DFT results

monoclinic Pd3NiSi4 [P2_1/m, no. 11]
functional: DFT (r2SCAN)
highest phonon energy: 51 meV

hexagonal Ag2Ba [P6/mmm, no. 191]
functional: DFT (r2SCAN)
highest phonon energy: 17 meV

La5B2N6 [C2/m]
functional: DFT (r2SCAN)
highest phonon energy: 130 meV

tetragonal Pd3RuSc4 [P4/mmm, no. 123]
functional: DFT (r2SCAN)
highest phonon energy: 38 meV

tetragonal InZrIr2 [I4/mmm, no. 139]
functional: DFT (r2SCAN)
highest phonon energy: 31 meV

cubic ordered In0.25Al0.75P [P-43m, no. 215], conduction electrons
functional: PBEsol on HSE06 bands with spin–orbit coupling
highest phonon energy: 58 meV

SrPdGa3 [Cmcm]
functional: DFT (r2SCAN)
highest phonon energy: 27 meV

cubic In3La [Pm-3m, no. 221]
functional: DFT (r2SCAN)
highest phonon energy: 18 meV

hexagonal Al5W [P6_322, no. 182]
functional: DFT (r2SCAN)
highest phonon energy: 52 meV

hexagonal CuGe [P6_3/mmc, no. 194]
functional: DFT (r2SCAN)
highest phonon energy: 35 meV

tetragonal Pt5MgP [P4/mmm, no. 123]
functional: DFT (r2SCAN)
highest phonon energy: 41 meV

cubic MoW2V [F-43m, no. 216]
functional: DFT (r2SCAN)
highest phonon energy: 37 meV